Compound; Case; Functional; Remark; Initial-state O 1s binding-energy shift (relative to its element's mean in the defect-free film) [eV]; Initial-state O 1s binding-energy shift (relative to the same atom without the defect) [eV]
amorphous GaZnO_x (Ga/Zn = 1/5); "O atom (bonded to 4 Zn; 2.80 Å from the defect) at an O vacancy (charge +2; the missing O was bonded to 1 Ga and 2 Zn; nearest metals Zn at 1.8 Å, Zn at 1.8 Å, Ga at 2.9 Å, Zn at 3.1 Å and Zn at 3.5 Å)"; r2SCAN; "not checked against measurements; a learned potential made the glass; without the cell's charged background, about 0.2 eV higher per unit of positive charge; with the core hole its sign may differ"; 0.27; 0.51
amorphous In-Ga-Zn oxide (In:Ga:Zn = 3:2:1); "O atom (bonded to 2 In and 1 Ga; 3.15 Å from the defect) at interstitial H (charge -1; as H on metal; nearest metals In at 1.8 Å, Zn at 2.1 Å, Ga at 2.7 Å, Zn at 3.1 Å and Ga at 3.5 Å)"; r2SCAN; "not checked against measurements; a learned potential made the glass; usually not the lowest form at this charge; without the cell's charged background, about 0.2 eV higher per unit of positive charge; with the core hole its sign may differ"; -0.58; -0.06